Relaxed structures from a DFT study of Be on Al's site in YAl3N4 (Cm)

They can include metastable forms and reference structures, such as a clean host or a free molecule. Learned potentials proposed many of the starting structures, and made any amorphous part.

A periodic cell (Al26BeN36Y9, charge -1), relaxed in r2SCAN with forces of up to 0.14 eV/Å left:
72
Lattice="0 -9.8123 0 9.1326 0 5.0285 -8.6343 -4.9061 5.0669" pbc="T T T"
N 0.16 -8.144 1.265
N 0.15 -4.907 1.329
N 0.16 -1.672 1.267
Al 1.864 -8.155 2.029
Al 1.864 -1.655 2.031
Al 1.855 -4.904 2.073
Al -1.309 -8.173 2.408
Al -1.334 -4.908 2.441
Al -1.309 -1.647 2.408
N -1.121 -9.816 3.322
N -1.212 -6.549 3.419
N 4.7 -4.908 3.444
N -1.212 -3.27 3.422
N 4.661 -8.192 3.451
N 4.663 -1.627 3.451
N 1.244 -8.228 3.85
N 1.244 -11.388 3.854
Be 0.462 -9.81 3.854
N 1.271 -4.902 3.945
N -4.52 -9.812 4.019
N 7.128 -6.578 4.005
N -4.596 -6.531 3.968
N -4.597 -3.278 3.967
N 7.13 -3.23 4.005
Al 0.4 -6.587 4.431
Al 0.399 -3.221 4.435
Al -5.451 -11.441 4.516
Al -5.45 -8.181 4.516
Al 6.273 -8.194 4.499
Al -5.495 -4.905 4.473
Al 6.297 -4.904 4.488
Al 6.274 -1.615 4.5
Y 3.118 -11.41 5.032
Y -2.518 -9.813 5.032
Y 3.115 -8.218 5.031
Y 3.197 -4.908 5.04
Y -2.677 -6.546 5.06
Y -2.679 -3.268 5.06
N -2.565 -11.442 6.411
N 3.356 -9.815 6.43
N -2.564 -8.185 6.41
N 3.359 -6.566 6.363
N -2.567 -4.907 6.416
N 3.36 -3.25 6.363
N -5.789 -11.436 6.529
N -5.789 -8.186 6.529
N 6.026 -8.184 6.517
N 0.11 -6.56 6.531
N -5.815 -4.905 6.483
N 6.014 -4.905 6.512
N 0.111 -3.251 6.532
N 6.025 -1.626 6.517
N 0.069 -9.812 7.003
Al 5.064 -6.555 7.121
Al -0.854 -4.906 7.148
Al 5.064 -3.256 7.121
Al -0.883 -11.429 7.224
Al 5.069 -9.811 7.152
Al -0.882 -8.194 7.223
Al -4.042 -11.447 7.528
Al -4.042 -8.183 7.525
Al 1.904 -6.558 7.508
Al -4.066 -4.91 7.514
Al 1.905 -3.261 7.508
Al 1.878 -9.815 7.577
N 2.097 -11.475 8.528
N 2.097 -8.156 8.529
N 2.029 -4.91 8.464
N -1.449 -4.904 9.02
Y 0.493 -11.417 10.021
Y 0.495 -8.209 10.022
Y 0.51 -4.908 10.057

A periodic cell (Al26BeN36Y9, charge +1), relaxed in r2SCAN with forces of up to 0.37 eV/Å left:
72
Lattice="0 -9.8123 0 9.1326 0 5.0285 -8.6343 -4.9061 5.0669" pbc="T T T"
N 0.122 -4.976 1.317
N 0.141 -1.748 1.268
N 0.108 -8.239 1.367
Al 1.834 -1.626 1.966
Al 1.827 -4.914 2.089
Al 1.814 -8.199 2.153
Al -1.402 -7.907 2.26
Al -1.37 -4.962 2.413
Al -1.265 -1.876 2.439
N 4.703 -8.124 3.394
N 4.717 -4.895 3.428
N -1.216 -6.563 3.474
N -1.257 -3.449 3.461
N 4.63 -1.631 3.472
N 0.892 -11.272 3.936
N -0.477 -10.631 3.86
N -4.468 -9.793 3.993
N 7.167 -9.796 3.952
N 1.278 -8.182 4.036
N -4.638 -6.499 3.983
N 1.284 -4.891 3.968
N -4.643 -3.257 3.957
N 7.174 -3.231 3.953
Al 6.319 -8.143 4.391
Al -5.452 -11.4 4.493
Al -5.447 -8.179 4.493
Al 0.415 -6.553 4.516
Al -5.535 -4.871 4.487
Al 6.319 -4.898 4.451
Al 0.291 -3.354 4.529
Al 6.271 -1.621 4.486
Be 0.526 -9.597 4.769
Y 2.947 -11.398 4.943
Y -2.348 -9.809 4.913
Y -8.542 -11.505 5.014
Y 3.243 -8.145 5.043
Y 3.234 -4.872 5.032
Y 9.092 -0.061 5.017
Y -2.737 -13.036 5.075
Y -2.727 -6.506 5.081
N 3.393 -9.851 6.335
N -2.565 -8.213 6.349
N 3.356 -3.174 6.322
N -2.564 -11.331 6.364
N 3.345 -6.504 6.383
N -2.592 -4.87 6.42
N -5.849 -11.45 6.526
N -5.827 -8.174 6.544
N 6.013 -8.152 6.513
N 0.087 -6.506 6.543
N -5.848 -4.898 6.534
N 5.999 -4.902 6.485
N 0.089 -3.238 6.524
N 0.146 -9.732 6.587
N 6.115 -1.62 6.587
Al -0.845 -11.379 7.129
Al 5.068 -9.84 7.128
Al 5.047 -3.232 7.122
Al -0.88 -8.141 7.157
Al 5.017 -6.49 7.151
Al -0.884 -4.883 7.156
Al -4.061 -11.385 7.467
Al 1.915 -9.773 7.485
Al -4.038 -8.191 7.496
Al 1.883 -6.513 7.503
Al -4.07 -4.89 7.53
Al 1.914 -3.227 7.493
N 2.08 -11.394 8.469
N 2.088 -8.158 8.476
N 1.985 -4.858 8.486
N -1.385 -11.427 9.014
Y 0.518 -8.275 10.004

A periodic cell (Al26BeN36Y9, charge +3), relaxed in r2SCAN with forces of up to 0.40 eV/Å left:
72
Lattice="0 -9.8123 0 9.1326 0 5.0285 -8.6343 -4.9061 5.0669" pbc="T T T"
Y -0.019 -9.836 0.046
N 0.169 -8.106 1.215
N 0.154 -4.82 1.294
N 0.383 -1.628 1.547
Al 2.175 -1.613 1.64
Al 1.877 -8.119 1.974
Al 1.864 -4.88 2.036
Al -1.328 -8.08 2.335
Al -1.346 -4.867 2.392
Al -1.214 -1.62 2.525
N -1.165 -9.697 3.324
N 4.687 -8.195 3.428
N -1.184 -6.482 3.375
N 4.719 -4.943 3.397
N -1.174 -3.262 3.522
N 4.512 -1.677 3.499
N -4.709 -9.843 3.843
N 1.314 -8.088 3.784
N -4.585 -6.532 3.943
N 1.336 -4.894 3.947
N -4.634 -3.295 3.876
N 7.168 -6.605 3.951
N 7.166 -0.074 3.984
Be 0.243 -9.269 4.064
Al 0.425 -6.551 4.386
Al -5.496 -4.909 4.377
Al 6.313 -4.936 4.436
Al -5.483 -11.556 4.547
Al 6.291 -8.214 4.474
Al -5.43 -8.136 4.485
Al 6.221 -1.674 4.497
Al 0.188 -3.666 4.692
Y 2.749 -11.415 4.984
Y -2.689 -9.875 4.956
Y 3.162 -8.204 5.011
Y -2.649 -6.579 5.018
Y 3.282 -4.894 5.043
Y -2.791 -3.366 5.052
N 0.391 -10.232 5.423
N 3.526 -9.932 6.249
N -2.598 -11.508 6.342
N -2.587 -8.251 6.341
N 3.33 -3.159 6.293
N -5.707 -8.206 6.445
N 3.363 -6.572 6.368
N -2.543 -4.988 6.43
N -5.709 -4.844 6.414
N -5.789 -11.422 6.482
N 6.055 -8.161 6.461
N 0.11 -6.623 6.487
N 6.009 -4.89 6.457
N 6.186 -1.67 6.518
N -0.172 -10.008 6.552
N 0.094 -3.388 6.58
Al 5.24 -9.851 6.983
Al 5.077 -6.549 7.091
Al 5.069 -3.22 7.05
Al -0.989 -11.686 7.214
Al -0.947 -8.139 7.161
Al -0.876 -5.029 7.215
Al -4.052 -11.47 7.5
Al -4.02 -8.216 7.521
Al 1.888 -6.591 7.475
Al -4.019 -4.93 7.546
Al 1.928 -3.311 7.523
Al 2.684 -9.858 7.858
N 2.099 -11.496 8.484
N 2.076 -8.215 8.507
N 1.976 -4.957 8.483
N -1.457 -8.186 8.997
Y 0.518 -11.362 9.99
Y 0.504 -8.077 10.083

A periodic cell (Al26BeN36Y9, charge +3, atomic moments summing to 1.4 μB), relaxed in r2SCAN with forces of up to 0.42 eV/Å left:
72
Lattice="0 -9.8123 0 9.1326 0 5.0285 -8.6343 -4.9061 5.0669" pbc="T T T"
Y -0.025 -9.839 0.045
N 0.162 -8.115 1.208
N 0.152 -4.845 1.286
N 0.385 -1.631 1.556
Al 2.178 -1.616 1.649
Al 1.867 -8.137 1.97
Al 1.861 -4.901 2.032
Al -1.327 -8.094 2.339
Al -1.351 -4.888 2.378
Al -1.221 -1.635 2.522
N -1.199 -9.72 3.333
N 4.661 -8.189 3.449
N -1.191 -6.494 3.378
N 4.717 -4.937 3.391
N -1.16 -3.283 3.508
N 4.507 -1.664 3.498
N 1.266 -8.145 3.78
N -4.703 -9.836 3.858
N -4.587 -6.527 3.937
N 1.338 -4.944 3.94
N -4.642 -3.295 3.867
Be 0.215 -9.353 4.029
N 7.161 -0.056 3.977
Al 0.414 -6.589 4.385
Al -5.503 -4.906 4.372
Al 6.313 -4.926 4.425
Al -5.482 -11.551 4.547
Al 6.281 -8.199 4.47
Al -5.429 -8.132 4.487
Al 6.218 -1.662 4.498
Al 0.179 -3.734 4.674
Y 2.765 -11.392 5.013
Y -2.694 -9.853 4.989
Y 3.12 -8.232 5.027
Y -2.659 -6.568 5.023
Y 3.283 -4.914 5.039
Y -2.79 -3.366 5.026
Y -8.613 -8.097 5.061
N 0.633 -10.144 5.553
N -2.647 -11.521 6.324
N 3.591 -9.933 6.268
N 3.33 -3.171 6.285
N -5.712 -8.211 6.449
N -2.582 -8.221 6.368
N 3.36 -6.588 6.362
N -2.547 -4.968 6.428
N 6.006 -4.892 6.448
N -5.71 -4.845 6.409
N -5.805 -11.435 6.487
N 6.07 -8.153 6.459
N 0.107 -6.606 6.491
N 0.098 -3.345 6.542
N 6.197 -1.678 6.516
N -0.162 -9.932 6.559
Al 5.278 -9.846 7.004
Al 5.064 -3.223 7.042
Al 5.077 -6.555 7.084
Al -1.029 -11.646 7.167
Al -0.947 -8.105 7.187
Al -0.881 -5.003 7.211
Al -4.076 -11.476 7.505
Al -4.027 -8.205 7.528
Al 1.89 -6.587 7.477
Al -4.023 -4.917 7.549
Al 1.934 -3.302 7.519
Al 2.688 -9.852 7.846
N 2.104 -11.489 8.477
N 2.084 -8.208 8.507
N 1.966 -4.95 8.477
N -1.469 -11.495 8.982
N -1.452 -8.168 9.014
Y 0.512 -11.376 9.968

A periodic cell (Al26BeN36Y9, atomic moments summing to 0.7 μB), relaxed in r2SCAN with forces of up to 0.19 eV/Å left:
72
Lattice="0 -9.8123 0 9.1326 0 5.0285 -8.6343 -4.9061 5.0669" pbc="T T T"
N 0.169 -8.16 1.295
N 0.154 -4.908 1.347
N 0.164 -1.657 1.283
Al 1.886 -8.164 2.031
Al 1.875 -1.654 2.036
Al 1.864 -4.908 2.085
Al -1.323 -8.167 2.411
Al -1.342 -4.904 2.443
Al -1.32 -1.643 2.406
N -1.143 -9.812 3.327
N 4.68 -8.178 3.443
N -1.223 -6.546 3.42
N 4.706 -4.904 3.443
N -1.22 -3.264 3.418
N 4.689 -1.634 3.435
Be 0.46 -9.82 3.796
N 1.242 -8.227 3.853
N 1.256 -1.584 3.859
N -4.568 -9.812 3.99
N 7.161 -6.562 4.005
N -4.607 -6.54 3.964
N 1.28 -4.905 3.953
N -4.608 -3.274 3.964
N 7.166 -3.25 4.009
Al 0.392 -6.577 4.418
Al 0.397 -3.228 4.414
Al -5.469 -11.45 4.517
Al -5.466 -8.176 4.52
Al 6.286 -8.196 4.492
Al -5.498 -4.908 4.471
Al 6.294 -4.907 4.495
Al 6.29 -1.62 4.491
Y 3.135 -11.42 5.016
Y -2.581 -9.814 5.005
Y 3.121 -8.208 5.02
Y 3.204 -4.908 5.05
Y -2.69 -6.544 5.06
Y -2.689 -3.267 5.055
N -2.556 -11.429 6.398
N 3.342 -9.812 6.405
N -2.554 -8.198 6.397
N 3.356 -6.572 6.362
N -2.556 -4.904 6.404
N 3.354 -3.245 6.361
N -5.791 -11.44 6.526
N -5.791 -8.186 6.523
N 6.024 -8.182 6.502
N 0.113 -6.564 6.537
N -5.799 -4.909 6.485
N 6.011 -4.906 6.505
N 0.113 -3.248 6.54
N 6.024 -1.63 6.5
N 0.072 -9.811 7.073
Al 5.062 -9.814 7.128
Al 5.06 -6.557 7.118
Al 5.058 -3.253 7.119
Al -0.908 -11.496 7.233
Al -0.906 -8.129 7.234
Al -0.856 -4.903 7.151
Al -4.04 -11.435 7.516
Al -4.039 -8.187 7.514
Al 1.905 -6.546 7.504
Al -4.046 -4.906 7.51
Al 1.905 -3.263 7.506
Al 1.957 -9.816 7.618
N 2.062 -11.471 8.538
N 2.069 -8.156 8.526
N 2.024 -4.907 8.466
N -1.438 -4.905 9.021
Y 0.5 -11.431 10.077
Y 0.508 -8.198 10.073
Y 0.512 -4.906 10.067

A periodic cell (Al26BeN36Y9, charge +2, atomic moments summing to 0.7 μB), relaxed in r2SCAN with forces of up to 0.33 eV/Å left:
72
Lattice="0 -9.8123 0 9.1326 0 5.0285 -8.6343 -4.9061 5.0669" pbc="T T T"
N 0.112 -4.981 1.319
N 0.181 -1.765 1.297
N 0.08 -8.259 1.406
Al 1.923 -1.664 1.841
Al 1.824 -4.928 2.081
Al 1.805 -8.206 2.166
Al -1.446 -7.827 2.22
Al -1.378 -4.945 2.419
Al -1.266 -1.92 2.404
N 4.711 -8.12 3.386
N 4.728 -4.907 3.424
N -1.225 -6.544 3.481
N -1.256 -3.427 3.489
N 4.627 -1.64 3.467
N -0.394 -10.61 3.82
N -4.657 -3.259 3.948
N 0.828 -11.208 4.043
N -4.47 -9.796 3.985
N 7.164 -9.801 3.955
N -4.645 -6.495 3.982
N 1.285 -4.898 3.964
N 7.176 -3.229 3.951
N 1.276 -8.182 4.054
Al 6.327 -8.14 4.383
Al -5.461 -11.403 4.483
Al -5.445 -8.186 4.466
Al 0.409 -6.555 4.525
Al -5.546 -4.869 4.466
Al 6.327 -4.9 4.453
Al 6.269 -1.624 4.48
Al 0.273 -3.425 4.566
Be 0.561 -9.549 4.847
Y 2.949 -11.395 4.939
Y -2.378 -9.791 4.921
Y -8.524 -11.529 5.024
Y 3.259 -8.134 5.048
Y 3.242 -4.866 5.026
Y 9.077 -0.065 5.032
Y -2.774 -13.056 5.087
Y -2.741 -6.503 5.085
N -2.549 -11.325 6.338
N 3.396 -9.851 6.328
N -2.565 -8.217 6.344
N 3.351 -3.165 6.315
N 3.334 -6.488 6.385
N -2.585 -4.876 6.429
N -5.854 -11.462 6.523
N -5.8 -8.205 6.518
N 5.988 -8.137 6.501
N 0.084 -6.509 6.542
N -5.841 -4.903 6.538
N 5.998 -4.89 6.489
N 0.099 -3.243 6.526
N 0.135 -9.727 6.585
N 6.13 -1.617 6.588
Al -0.842 -11.38 7.139
Al 5.069 -9.839 7.121
Al 5.039 -3.228 7.12
Al -0.882 -8.136 7.158
Al 5.001 -6.472 7.153
Al -0.88 -4.892 7.165
Al -4.053 -11.389 7.46
Al 1.918 -9.774 7.479
Al -4.023 -8.207 7.499
Al 1.874 -6.508 7.503
Al -4.058 -4.89 7.54
Al 1.916 -3.229 7.496
N 2.073 -11.389 8.462
N 2.083 -8.161 8.468
N 1.962 -4.854 8.498
N -1.367 -11.426 9.017
Y 0.52 -8.286 9.997

A periodic cell (Al26BeN36Y9, charge +1), relaxed in r2SCAN with forces of up to 0.21 eV/Å left:
72
Lattice="0 -9.8123 0 9.1326 0 5.0285 -8.6343 -4.9061 5.0669" pbc="T T T"
Y 0.008 -6.517 0.007
Y 0.008 -3.299 0.008
Y 0.184 -9.813 0.17
N 0.124 -8.102 1.411
N 0.125 -4.909 1.405
N 0.127 -1.712 1.41
Al 1.832 -8.085 2.118
Al 1.85 -4.907 2.116
Al 1.835 -1.726 2.116
Al -1.363 -8.148 2.514
Al -1.361 -4.905 2.537
Al -1.362 -1.663 2.512
Be 4.668 -9.806 2.704
N -1.174 -9.812 3.44
N 4.856 -8.272 3.378
N 4.731 -4.91 3.436
N 4.859 -1.542 3.366
N -1.332 -6.528 3.592
N -1.33 -3.279 3.587
N -4.607 -6.588 3.905
N -4.606 -3.221 3.899
N -4.599 -9.811 3.952
N 1.316 -8.155 3.981
N 1.256 -4.905 3.98
N 1.319 -1.655 3.978
Al 6.433 -8.206 4.432
Al -5.419 -4.904 4.419
Al 6.434 -1.606 4.427
Al -5.483 -11.426 4.467
Al 0.433 -9.812 4.471
Al -5.484 -8.197 4.467
Al 0.368 -6.545 4.499
Al 6.344 -4.908 4.468
Al 0.37 -3.265 4.497
Y -2.671 -9.82 5.025
Y 3.314 -8.192 4.972
Y 3.206 -4.91 5.044
Y 3.316 -1.621 4.966
Y -2.858 -6.384 5.298
Y -2.856 -3.437 5.289
N -4.465 -4.89 6.18
N 3.376 -9.815 6.349
N 3.43 -6.576 6.343
N 3.43 -3.238 6.338
N -2.556 -11.493 6.362
N -2.556 -8.148 6.36
N -6.023 -4.905 6.386
N -5.785 -11.442 6.546
N 0.112 -9.814 6.504
N -5.784 -8.185 6.546
N 6.072 -8.193 6.469
N 0.156 -6.57 6.514
N 6.063 -4.905 6.495
N 0.159 -3.244 6.513
N 6.075 -1.617 6.466
Al -0.837 -11.443 7.126
Al 5.09 -9.812 7.106
Al -0.838 -8.188 7.127
Al 5.136 -6.568 7.101
Al 5.136 -3.241 7.098
Al -0.082 -4.906 7.429
Al 1.995 -12.983 7.466
Al -4.006 -11.469 7.527
Al 1.902 -9.814 7.468
Al -4.006 -8.164 7.526
Al 1.992 -6.641 7.467
N 1.861 -4.906 8.313
N 2.028 -11.421 8.496
N 2.027 -8.206 8.496
N -1.398 -11.437 8.981
N -1.4 -8.189 8.982
N -1.211 -4.905 8.963

A periodic cell (Al26BeN36Y9, charge +3), relaxed in r2SCAN with forces of up to 0.47 eV/Å left:
72
Lattice="0 -9.8123 0 9.1326 0 5.0285 -8.6343 -4.9061 5.0669" pbc="T T T"
Y 0.181 -9.804 0.173
N 0.141 -8.08 1.41
N 0.138 -4.907 1.405
N 0.133 -1.703 1.406
Al 1.853 -4.848 2.125
Al 1.779 -1.819 2.179
Al 1.646 -7.706 2.294
Al -1.373 -8.154 2.508
Al -1.356 -4.895 2.523
Al -1.362 -1.656 2.514
Be 4.688 -9.856 2.851
N 4.874 -8.291 3.327
N -1.163 -9.801 3.431
N 4.738 -4.906 3.429
N 4.876 -1.571 3.39
N -1.301 -6.529 3.585
N -1.323 -3.276 3.596
N -4.602 -9.824 3.946
N -4.561 -6.577 3.897
N -4.605 -3.279 3.945
N 1.263 -4.888 3.994
N 1.32 -1.646 4.004
N 1.308 -8.099 4.056
Al -5.515 -4.948 4.116
Al -5.478 -8.198 4.442
Al 6.447 -8.21 4.42
Al -5.49 -11.44 4.455
Al 0.428 -9.799 4.489
Al 6.343 -4.904 4.464
Al 0.368 -3.262 4.52
Al 6.453 -1.627 4.455
Al 0.359 -6.494 4.568
Y -2.671 -9.807 5.015
Y 3.352 -8.189 4.976
Y 3.228 -4.907 5.048
Y 3.327 -1.649 4.993
Y -8.617 -8.201 5.061
Y -2.777 -6.38 5.231
Y -2.802 -3.433 5.276
N -5.811 -5.214 6.125
N -2.567 -11.49 6.34
N 3.379 -9.817 6.342
N -2.56 -8.115 6.342
N 6.08 -8.199 6.449
N 3.428 -6.578 6.357
N -4.574 -4.958 6.379
N 3.431 -3.255 6.381
N 0.106 -9.809 6.498
N 0.127 -6.555 6.524
N 6.074 -4.91 6.489
N 0.134 -3.245 6.515
N 6.08 -1.627 6.477
N -5.791 -11.403 6.584
N -5.786 -8.171 6.556
Al -0.849 -11.428 7.117
Al 5.092 -9.823 7.101
Al -0.848 -8.192 7.13
Al 5.157 -6.575 7.077
Al 5.154 -3.252 7.108
Al 1.946 -12.965 7.438
Al 1.943 -6.672 7.422
Al -0.095 -4.902 7.44
Al -3.995 -11.45 7.527
Al 1.903 -9.813 7.462
Al -3.997 -8.173 7.522
N 1.83 -4.916 8.28
N 2.023 -11.426 8.492
N 2.031 -8.201 8.483
N -1.418 -11.44 8.964
N -1.392 -8.195 8.979
N -1.204 -4.912 8.982
Y 0.484 -11.401 10.067

A periodic cell (Al26BeN36Y9, charge +3, atomic moments summing to 1.4 μB), relaxed in r2SCAN with forces of up to 0.59 eV/Å left:
72
Lattice="0 -9.8123 0 9.1326 0 5.0285 -8.6343 -4.9061 5.0669" pbc="T T T"
Y 0.149 -9.814 0.179
N 0.123 -8.092 1.406
N 0.129 -4.91 1.418
N 0.123 -1.726 1.404
Al 1.851 -4.907 2.125
Al 1.758 -7.949 2.181
Al 1.76 -1.861 2.177
Al -1.365 -8.15 2.516
Al -1.36 -4.906 2.537
Al -1.364 -1.667 2.515
Be 4.747 -9.81 2.87
N 4.881 -8.269 3.334
N 4.883 -1.54 3.328
N -1.155 -9.814 3.424
N 4.736 -4.906 3.428
N -1.326 -6.537 3.608
N -1.327 -3.278 3.608
N -4.598 -9.812 3.942
N -4.581 -6.548 3.938
N -4.581 -3.261 3.935
N 1.332 -8.14 4.006
N 1.266 -4.906 3.993
N 1.331 -1.669 4.004
Al -5.499 -4.906 4.081
Al 6.452 -8.188 4.433
Al 6.451 -1.624 4.431
Al -5.483 -11.43 4.463
Al 0.445 -9.813 4.475
Al -5.482 -8.195 4.462
Al 0.375 -6.532 4.519
Al 6.345 -4.905 4.466
Al 0.374 -3.279 4.517
Y -2.664 -9.813 4.998
Y 3.347 -8.179 4.977
Y 3.346 -1.637 4.973
Y 3.225 -4.907 5.051
Y -2.785 -6.386 5.294
Y -2.79 -3.429 5.292
N -2.556 -11.488 6.343
N 3.38 -9.816 6.33
N -2.555 -8.14 6.343
N -4.683 -4.9 6.311
N 3.431 -6.569 6.377
N -5.993 -4.914 6.363
N 3.43 -3.247 6.375
N 0.115 -9.812 6.493
N 6.078 -8.191 6.459
N 0.136 -6.562 6.518
N 6.071 -4.906 6.496
N 0.137 -3.249 6.516
N 6.078 -1.621 6.458
N -5.786 -11.438 6.558
N -5.786 -8.188 6.557
Al -0.838 -11.423 7.126
Al 5.09 -9.813 7.096
Al -0.836 -8.202 7.126
Al 5.16 -6.567 7.097
Al 5.159 -3.244 7.096
Al 1.945 -12.953 7.436
Al 1.946 -6.672 7.437
Al -0.103 -4.905 7.43
Al -4.006 -11.443 7.51
Al 1.91 -9.814 7.46
Al -4.007 -8.182 7.508
N 1.847 -4.906 8.309
N 2.034 -11.421 8.489
N 2.035 -8.205 8.488
N -1.4 -11.43 8.972
N -1.399 -8.192 8.972
N -1.221 -4.906 8.963
Y 0.508 -11.408 10.087
Y 0.509 -8.223 10.087

A periodic cell (Al26BeN36Y9, atomic moments summing to 0.9 μB), relaxed in r2SCAN with forces of up to 0.19 eV/Å left:
72
Lattice="0 -9.8123 0 9.1326 0 5.0285 -8.6343 -4.9061 5.0669" pbc="T T T"
Y 0.115 -0.012 0.08
N 0.038 -8.111 1.352
N 0.112 -4.909 1.395
N 0.038 -1.717 1.354
Al 1.783 -8.196 2.029
Al 1.785 -1.625 2.033
Al 1.829 -4.901 2.109
Al -1.396 -8.161 2.477
Al -1.374 -4.914 2.498
Al -1.391 -1.659 2.486
N 4.903 -8.243 3.337
N -1.212 -9.813 3.433
N 4.693 -4.912 3.433
N 4.827 -1.597 3.44
N -1.29 -6.55 3.518
N -1.297 -3.284 3.519
N -4.639 -9.813 3.944
N 1.307 -8.178 3.94
N -4.657 -6.544 3.943
N 1.271 -1.635 3.932
N 1.251 -4.905 3.975
N -4.649 -3.285 3.958
N 7.264 -0.017 4.001
Al -5.608 -4.91 4.427
Al -5.518 -11.45 4.461
Al 0.402 -9.809 4.458
Al -5.527 -8.18 4.474
Al 6.437 -8.169 4.514
Al 0.375 -6.56 4.479
Al 6.311 -4.913 4.471
Al 0.364 -3.259 4.48
Al 6.39 -1.668 4.54
Y 3.323 -8.213 4.904
Y -2.704 -9.791 5.025
Y 3.245 -1.629 4.961
Y -8.61 -11.418 5.059
Y -2.788 -6.468 5.145
Y 3.186 -4.918 5.057
Y -2.775 -13.125 5.166
N -6.245 -4.907 6.242
N 3.334 -9.797 6.322
N 3.352 -6.62 6.319
N -2.569 -11.422 6.395
N -2.579 -8.164 6.389
N 3.36 -3.244 6.35
N -5.824 -11.453 6.53
N 0.09 -9.811 6.508
N -5.825 -8.17 6.537
N 6.001 -8.181 6.497
N 0.109 -6.569 6.511
N 6.002 -4.917 6.503
N 0.116 -3.239 6.51
N 6.004 -1.642 6.527
N -2.455 -4.9 6.567
Al -0.851 -11.433 7.141
Al 5.033 -9.817 7.107
Al -0.867 -8.181 7.136
Al 5.038 -6.557 7.114
Al 5.047 -3.275 7.128
Al -0.703 -4.903 7.214
Al 1.877 -6.589 7.447
Al -4.052 -11.438 7.49
Al 1.875 -9.807 7.46
Al -4.042 -8.148 7.527
Al 1.877 -3.247 7.456
Be -3.392 -4.986 7.889
N 1.93 -4.92 8.355
N 2.015 -11.442 8.458
N 2.006 -8.19 8.474
N -1.399 -11.425 9.015
N -1.42 -8.206 9.013
Y 0.499 -8.213 10.086

A periodic cell (Al26BeN36Y9, charge +2, atomic moments summing to 0.7 μB), relaxed in r2SCAN with forces of up to 0.30 eV/Å left:
72
Lattice="0 -9.8123 0 9.1326 0 5.0285 -8.6343 -4.9061 5.0669" pbc="T T T"
Y 0.005 -6.513 0.002
Y 0.157 -9.815 0.157
N 0.131 -8.108 1.403
N 0.132 -4.908 1.405
N 0.13 -1.709 1.403
Al 1.801 -8.034 2.148
Al 1.851 -4.906 2.125
Al 1.801 -1.777 2.146
Al -1.361 -8.156 2.508
Al -1.356 -4.907 2.525
Al -1.361 -1.659 2.51
Be 4.684 -9.814 2.783
N -1.167 -9.813 3.436
N 4.858 -8.268 3.354
N 4.735 -4.906 3.43
N 4.858 -1.545 3.358
N -1.322 -6.535 3.588
N -1.323 -3.281 3.588
N -4.597 -6.565 3.933
N -4.597 -3.245 3.933
N -4.597 -9.811 3.953
N 1.327 -8.153 3.993
N 1.262 -4.905 3.989
N 1.325 -1.658 3.991
Al -5.489 -4.906 4.31
Al 6.435 -8.198 4.43
Al 6.435 -1.614 4.432
Al -5.481 -11.428 4.47
Al 0.436 -9.812 4.476
Al -5.482 -8.195 4.47
Al 0.378 -6.543 4.506
Al 6.347 -4.905 4.466
Al 0.376 -3.27 4.506
Y -2.665 -9.813 5.017
Y 3.329 -8.185 4.983
Y 3.324 -1.632 4.981
Y -8.628 -8.209 5.068
Y 3.215 -4.91 5.053
Y -2.808 -6.394 5.265
Y -2.811 -3.416 5.268
N -2.554 -11.493 6.349
N 3.377 -9.816 6.348
N -2.556 -8.131 6.348
N -5.989 -4.911 6.304
N -4.555 -4.905 6.275
N 3.432 -6.576 6.359
N 3.431 -3.242 6.36
N 0.111 -9.812 6.499
N 6.074 -8.192 6.466
N 0.148 -6.568 6.51
N 6.065 -4.906 6.499
N 0.148 -3.245 6.511
N 6.076 -1.621 6.468
N -5.786 -11.443 6.551
N -5.786 -8.182 6.552
Al -0.836 -11.436 7.125
Al 5.09 -9.814 7.106
Al -0.837 -8.188 7.125
Al 5.142 -6.565 7.105
Al 5.142 -3.246 7.106
Al -0.09 -4.906 7.426
Al 1.972 -12.975 7.457
Al -4.005 -11.455 7.516
Al 1.904 -9.813 7.471
Al -4.005 -8.169 7.516
Al 1.973 -6.651 7.455
N 1.853 -4.907 8.306
N 2.03 -11.423 8.498
N 2.032 -8.203 8.496
N -1.402 -11.436 8.975
N -1.401 -8.187 8.976
N -1.225 -4.906 8.956

A periodic cell (Al26BeN36Y9, charge -1), relaxed in r2SCAN with forces of up to 0.16 eV/Å left:
72
Lattice="0 -9.8123 0 9.1326 0 5.0285 -8.6343 -4.9061 5.0669" pbc="T T T"
N 0.148 -8.205 1.31
N 0.155 -4.907 1.342
N 0.149 -1.609 1.31
Al 1.85 -8.191 2.07
Al 1.855 -4.906 2.091
Al 1.851 -1.619 2.069
Al -1.32 -8.184 2.445
Al -1.319 -1.635 2.444
Al -1.326 -4.91 2.454
N -1.2 -9.815 3.438
N 4.696 -8.17 3.434
N -1.191 -6.547 3.428
N 4.708 -4.912 3.433
N -1.192 -3.272 3.428
N 4.696 -1.655 3.436
N 1.288 -8.177 3.936
N 1.289 -1.627 3.934
N -4.633 -9.811 3.966
N -4.587 -6.54 3.994
N 1.303 -4.903 3.959
N -4.583 -3.269 3.994
Al 6.323 -8.186 4.437
Al 6.323 -1.627 4.441
Al -5.504 -11.459 4.48
Al 0.407 -9.809 4.471
Al -5.505 -8.166 4.48
Al 0.406 -6.538 4.501
Al -5.495 -4.904 4.487
Al 6.328 -4.906 4.455
Al 0.408 -3.268 4.5
Y -2.701 -9.816 5.045
Y 3.207 -8.171 5.044
Y 3.205 -1.642 5.045
Y -8.619 -11.449 5.06
Y -8.62 -8.178 5.059
Y -2.641 -6.53 5.094
Y 3.228 -4.905 5.058
Y -2.637 -3.293 5.098
N -2.57 -11.437 6.411
N 3.364 -9.812 6.386
N -2.571 -8.195 6.411
N 3.364 -6.544 6.407
N 3.368 -3.268 6.407
N -5.821 -11.448 6.522
N 0.114 -9.81 6.514
N -5.821 -8.177 6.522
N 6.032 -8.176 6.504
N 0.098 -6.57 6.492
N -5.797 -4.905 6.528
N -2.532 -4.914 6.452
N 6.033 -4.907 6.502
N 0.105 -3.232 6.485
N 6.033 -1.634 6.505
Al -0.845 -11.461 7.129
Al 5.072 -9.811 7.124
Al -0.846 -8.161 7.131
Al 5.074 -6.545 7.146
Al 5.077 -3.266 7.145
Be -1.041 -4.92 7.19
Al -4.056 -11.45 7.509
Al 1.882 -9.815 7.501
Al -4.056 -8.185 7.51
Al 1.83 -6.532 7.473
Al -4.027 -4.913 7.525
Al 1.831 -3.286 7.47
N 2.014 -11.459 8.48
N 2.013 -8.173 8.482
N 2.041 -4.909 8.477
N -1.42 -11.444 9.008
N -1.422 -8.177 9.01
N -1.472 -4.906 8.974
Y 0.466 -4.908 10.003
